[DFT-r2SCAN] TiGe3 (Cmcm): E_form = -0.23 eV atom⁻¹
[r²SCAN+D4] Sb2S (#164): incompressibility = 33 GPa
[DFT-r2SCAN] NiFeTb2Si2 (#31) (remark: 4f moments left out): magnetic moment = 0.00 μB/atom
[DFT-PBEsol] Ni5Ca6LiN6 (#10), (22-1) facet: γ_surf = 1.25 J m-2